Q: What does SevenNet-0 (machine-learned potential) give for IrPS (space group P213)?
A: The lowest optical phonon at the zone centre (negative if imaginary) is 71.76 cm⁻¹.

Q: What does PBEsol give for ScCuOS (space group P4/nmm) (at 5 GPa)?
A: The lowest optical phonon at the zone centre (negative if imaginary) is 62.86 cm⁻¹, the mean electronic relative permittivity is 8.853, the long-wavelength refractive index (mean over directions) is 2.975 and the birefringence (extraordinary less ordinary index) is -0.165.

Task: estimate the HISS result for InTe (space group Fm-3m) (-2% uniaxial strain along [111]).
Answer: lowest optical phonon at the zone centre (negative if imaginary) 74.53 cm⁻¹

Task: estimate the PBEsol result for ordered In0.5Al0.25Ga0.25As0.5Sb0.5 (space group Pm) (biaxially strained by -1.5% in the (001) plane).
Answer: lowest optical phonon at the zone centre (negative if imaginary) 38.94 cm⁻¹

Task: estimate the PBEsol result for Cr2MoVN4 (space group P3m1).
Answer: lowest optical phonon at the zone centre (negative if imaginary) 164.1 cm⁻¹

Task: estimate the PET-OMAD-S (machine-learned potential) result for VW2CN2 (space group C2) (at 15 GPa).
Answer: lowest optical phonon at the zone centre (negative if imaginary) 229.4 cm⁻¹

Q: What does HSE06 give for TaMoVCrC2 (space group P4mm) (+1% uniaxial strain along [110])?
A: The lowest optical phonon at the zone centre (negative if imaginary) is 149.4 cm⁻¹.

Q: What does r2SCAN give for Ba2LaNbO6 (space group C2/m)?
A: The lowest optical phonon at the zone centre (negative if imaginary) is 64.26 cm⁻¹, the mean electronic relative permittivity is 4.489 and the long-wavelength refractive index (mean over directions) is 2.119.

Task: estimate the rVV10 result for SnPt2Se6 (space group P-3m1) (biaxially strained by +0.5% in the (0001) plane).
Answer: lowest optical phonon at the zone centre (negative if imaginary) 24.63 cm⁻¹

Q: What does Stillinger-Weber (force field) give for ordered CdS0.25Se0.75 (space group Pm) (biaxially strained by +0.8% in the (001) plane)?
A: The lowest optical phonon at the zone centre (negative if imaginary) is 76.31 cm⁻¹.

Task: estimate the HSE06 result for RbSrH2F (space group P4/mmm) (at the lattice parameters of RbCaH2F).
Answer: lowest optical phonon at the zone centre (negative if imaginary) -155.4 cm⁻¹

Q: What does PBEsol give for WPt2 (space group Immm)?
A: The lowest optical phonon at the zone centre (negative if imaginary) is 111.9 cm⁻¹.

Experiment gives MgTiO3 (geikielite (hexagonal), R-3) a refractive index of 2.19 (mean index).
Task: estimate the N12 result for LiNbO3-type magnesium titanate.
Answer: lowest optical phonon at the zone centre (negative if imaginary) 246.8 cm⁻¹, mean electronic relative permittivity 4.999, long-wavelength refractive index (mean over directions) 2.236 and birefringence (extraordinary less ordinary index) -0.134

Task: estimate the MACE-MPA-0 (machine-learned potential) result for Ba2Au2Sn (space group Immm) (biaxially strained by -3% in the (100) plane).
Answer: lowest optical phonon at the zone centre (negative if imaginary) 47.25 cm⁻¹

Q: What does r2SCAN give for ZrAuGe2 (space group P4/nmm) (at the lattice parameters of ZrCuGe2)?
A: The lowest optical phonon at the zone centre (negative if imaginary) is 28.56 cm⁻¹.

Task: estimate the PBEsol result for Sc3In3Ga2N8 (space group P2/m) (+2.4% biaxial strain in the (010) plane).
Answer: lowest optical phonon at the zone centre (negative if imaginary) -82.91 cm⁻¹, mean electronic relative permittivity 10.00 and long-wavelength refractive index (mean over directions) 3.162